Calculated properties

Bi12In19IrO48 in P1; r2SCANh; magnetic moment per atom 0.00 μ_B/atom
BaAgCuTe2 in P4/nmm; HSE06+D3; atomic volume 25.8 A^3/atom
Sr2Ru3O12 in I41/a; HSE; calculated bandgap energy 0.00 eV
Pr4Bi2O in I4/mmm, (001) surface; RPBE; non-dissociative N2 adsorption energy with the RPBE functional -0.35 eV
CsBaSr2Mg7Al9N16 in P1; r²SCAN; shear modulus G 89 GPa; Young's modulus of elasticity 218 GPa
Zr3Pt4 in R-3, (14-50)-oriented surface; r²SCAN; surface formation energy 1.59 J/m^2
B2 ScCo; r²SCAN; square root of the Fermi-surface average of v_F² 5.12 10⁵ m/s; ωp (E ∥ a) 3.52 eV; b-axis plasma energy ħω_p 3.52 eV; plasma frequency ωp along c 3.52 eV
Ti3Cu2ZnGa6 in Cmmm; r2SCAN+rVV10; atomic volume 14.3 A^3/atom